Calculated properties

Q: What does DFT (PBEsol) give for BaGe4O9 (P321) (+1.6% biaxial strain in the (11-20) plane) (remark: without LO-TO splitting)?
A: The highest zone-center phonon is 868 cm⁻¹.

Task: estimate the v2-sregTM result for Pd3SeS5 (R3) (+2% biaxial strain in the (0001) plane).
Answer: density of states within about 0.2 eV of the Fermi level 0.325 states/eV per atom

Task: estimate the HSE06 hybrid DFT result for ordered Sr0.5Ca0.5Se2 (Imma) (remark: doubtful: it includes the strain energy of another functional's geometry).
Answer: formation energy -1.3 eV per atom

Task: estimate the r2SCAN meta-GGA result for TiC (P63/mmc) (at 6 GPa).
Answer: lattice constant a 3.017 Å, lattice constant c 5.332 Å, density 4.733 g/cm³, mean distance to the nearest neighbour 2.193 Å, shortest distance from C to its first shell of neighbours 2.193 Å and longest distance from C to its first shell of neighbours 2.193 Å
In the lab, TiC (face-centred cubic, Fm-3m) at ambient pressure shows a density of 4.93 g/cm³ (298 K). In the lab, TiC (hexagonal martensite, P63/mmc) at ambient pressure shows a = 3.06 Å (deformation-induced martensite).

Task: estimate the GLLB-SC result for Cs2RbTl3I6 (C2/m) (-2.4% biaxial strain in the (001) plane).
Answer: computed band gap 5.4 eV

Q: What does rSCAN give for ZrTiPd2Si2 (P-4m2) (remark: doubtful)?
A: The electron effective mass is 0.87 electron masses.

Task: estimate the r2SCAN meta-GGA result for Hf3Te (I-4).
Answer: volume 22 Å³ per atom

Task: estimate the DFT (PBEsol) result for Nb3Mo2Ru5 (P4/mmm).
Answer: density of states within about 0.2 eV of the Fermi level 1.129 states/eV per atom